YRhPt2 (P4/mmm), neutral Y interstitial, 32-atom cell; r2SCAN+SOC (remark: doubtful: the cell, or its vacuum, may be too small for this result); DOS within ~0.4 eV of EF: 0.709 states/eV per atom